[r2SCAN+DMFT at 600 K with no U on the anions] IrVO5 (space group Pnma), double counting: following, bands: r2scan, kelvin: 600, wavelength: 633: paramagnetic band gap in the DMFT optical calculation = 0.0 eV, DMFT-calculated reflectivity R at λ = 633 nm = 17 %, DMFT absorption coefficient at 633 nm = 14.8 per μm, conductivity spectral weight from 0 to 0.5 eV in DMFT, normalised to its band-theory value = 97 %, α_sol (flat metal surface, DMFT) = 70 %, T_vis of a 10 nm metal film from DMFT = 64 %
[PBE0] orthorhombic samarium aluminum oxide SmAlO₃ (space group Pnma, no. 62) (remark: 4f moments left out): magnetization M = 0.00 μ_B/atom
[HSE06, on the structure from r2SCAN+U, of the electrons alone, at long wavelengths] monoclinic Cu₂CoSiO₅ (space group C2/m, no. 12): refractive index = 1.884, double refraction = 0.130
[r²SCAN] rhombohedral Th₃PN₃ (space group R-3, no. 148): magnetization M = 0.00 μ_B/atom
[r²SCAN] triclinic V₁₃Re₂ intermetallic (space group P-1, no. 2), (131) surface: electron work function = 4.77 eV
[r²SCAN] tetragonal NbO(AsO₄) (space group P4/n, no. 85): 1/α at 30.4 nm (TDDFT) = 12.5 nm, 1/α at 58.4 nm (TDDFT) = 8.3 nm, reflectance at a wavelength of 30.4 nm from time-dependent density functional theory = 1.2 %, reflectance at a wavelength of 58.4 nm from time-dependent density functional theory = 9 %
[rev-vdW-DF2] trigonal BiSb₂Te₃ (space group P-3m1, no. 164): E_form = -0.14 eV/atom
[HSE06+D3] tetragonal cadmium zinc tin arsenide CdZnSn₂As₄ (space group I-4, no. 82): magnetization M = 0.00 μ_B/atom
[Boltzmann equation in r2SCAN+rVV10] monoclinic In₂Te₂S (space group Cc, no. 9), temperature: 300: r2SCAN BTE lattice thermal conductivity at room temperature, averaged over x, y and z = 2.21 W/(m K), smallest principal value of the lattice thermal conductivity tensor at room temperature from the Boltzmann transport equation with r²SCAN = 1.60 W/(m K), κ_ph anisotropy ratio (max/min, 300 K, r2SCAN-BTE) = 1.82, ⟨Γ/ω⟩ (phonon BTE, r2SCAN, 300 K) = 1.80 %, fraction of the phonon thermal conductivity carried by interband tunneling at room temperature (r2SCAN BTE) = 2.35 %
[Boltzmann equation in r2SCAN] huntite-type CeSc₃(BO₃)₄: relative coherence contribution to the lattice thermal conductivity at room temperature (r2SCAN) = 29.42 %, mean relative phonon linewidth at room temperature (r2SCAN) = 3.6 %
[r2SCAN's bands fitted to HSE06's (with spin-orbit coupling)] alpha-GeSe: E_g used (HSE06+SOC) = 1.36 eV
[r²SCAN] cubic Rb₂KGaF₆: D_calc = 3.85 g/cc, E_compound − E_competing phases = -16 meV/atom, atomization energy per atom = 4.11 eV/atom
[Boltzmann equation in r2SCAN+rVV10] tetragonal HgZnGe₂As₄ (space group I-4, no. 82) (remark: without scattering by electrons): κ_ph anisotropy ratio (max/min, 300 K, r2SCAN-BTE) = 1.13, smallest principal value of the lattice thermal conductivity tensor at room temperature from the Boltzmann transport equation with r²SCAN = 4.31 W/(m K), average lattice thermal conductivity at room temperature (r2SCAN+rVV10) = 4.68 W/(m K)
[Boltzmann equation in r2SCAN] orthorhombic Mg₆Ge₂Si (space group Immm, no. 71): fraction of the phonon thermal conductivity carried by interband tunneling at room temperature (r2SCAN BTE) = 4.55 %, κ_ph anisotropy ratio (max/min, 300 K, r2SCAN-BTE) = 1.18, smallest principal value of the lattice thermal conductivity tensor at room temperature from the Boltzmann transport equation with r²SCAN = 6.04 W/(m K), ⟨Γ/ω⟩ (phonon BTE, r2SCAN, 300 K) = 1.21 %, r2SCAN BTE lattice thermal conductivity at room temperature, averaged over x, y and z = 6.66 W/(m K), direction-averaged κ_L (r2SCAN, 300 K, 20 nm grains) = 3.13 W/(m K)
[DD-r2SCANH with spin-orbit coupling] cubic Ca₃Bi₂Ge₃O₁₂ (space group Ia-3d, no. 230): calculated band gap = 4.56 eV
[derived from displacements and Berry phases for the dielectric response (r2SCAN)] Ba2LaRuO6 (space group C2/m): lowest polar phonon frequency = 97 cm⁻¹